Calculated properties

- Mn6SiGeC2 (space group I-42m), +2% biaxial strain in the (001) plane: HSE (remark: doubtful: it relaxed to a cell whose proportions differ from the given one's by over 8%) theoretical energy gap 0.00 eV
- IrSbP (space group P21/c): HSE theoretical energy gap 1.51 eV
- NbTe2 (space group P63/mmc), +2% biaxial strain in the (0001) plane: LDA theoretical energy gap 0.00 eV; vs expt.: unstrained NbTe2 (C2/m): band gap 0 eV (a metal, no gap)
- half-Heusler NdNiBi: PBEsol+SOC theoretical energy gap 0.00 eV
- zinc lead oxide ZnPb3O4 (space group Amm2): DD-r²SCANH theoretical energy gap 1.56 eV
- Mn2Ni4PtPd (space group Pmmm), +1.5% biaxial strain in the (001) plane: PBEsol+DMFT theoretical energy gap 0.00 eV
- Cu4In2Al2S6TeSe (space group P1): r²SCAN0 theoretical energy gap 2.79 eV
- tantalum niobium tungsten carbide TaNb6WC4 (space group P3m1), (0001) biaxial strain, ε = +1%: r²SCAN-L theoretical energy gap 0.00 eV